Calculated properties

At the r2SCAN level, ordered Cu2SiTe2.5Se0.5 [P1] shows a hole mass (harmonic mean over directions) of 0.256 m_e and an energy of mixing from Cu2SiSe3 and Cu2SiTe3 in the Cc structure of 20.50 meV/atom.
At the PBEsol+D3(BJ) level, a two-dimensional (2D) nanosheet of ordered In0.5Ga0.5S [P63mc] (2 layers) (remark: doubtful) shows a hole mass (harmonic mean over directions) of 3.593 m_e.
At the r2SCAN level, Ag3 Al4 Cu1 O8 [R-3m] shows a hole mass (harmonic mean over directions) of 0.973 m_e and an energy of mixing from CuAlO2 and AgAlO2 in the R-3m structure of 11.62 meV/atom.
According to r2SCAN+D3(BJ), a two-dimensional (2D) nanosheet of Bi1 In1 S1 [C2/m] (2 layers) has a hole mass (harmonic mean over directions) of 0.172 m_e.
According to GLLB-SC, MgGa2Se2Te2 [P1] has a hole mass (harmonic mean over directions) of 0.649 m_e.
At the LDA level, ordered GaSe0.75S0.25 [C2/m] shows a hole mass (harmonic mean over directions) of 0.257 m_e.
At the rev-vdW-DF2 level, Br1 H1 Hf1 S1 [R3m] shows a hole mass (harmonic mean over directions) of 0.949 m_e.
At the PBEsol+D3 level, ordered Mg0.25Cd0.125Hg0.625S [I-42m] shows a hole mass (harmonic mean over directions) of 0.204 m_e.
At the r2SCAN+SOC level, ordered TaPtAl0.5In0.5 [P-4m2] (remark: doubtful) shows a hole mass (harmonic mean over directions) of 0.340 m_e.
According to WC, ordered Ca2Sn0.5Ge0.5Te3 [C2/m] has a hole mass (harmonic mean over directions) of 0.330 m_e.
At the LDA level, Bi2 Ca2 S1 Sr2 [I4/mmm] shows a hole mass (harmonic mean over directions) of 0.169 m_e.
According to LDA, Al2 Se1 Si1 [I-42d] has a hole mass (harmonic mean over directions) of 0.554 m_e.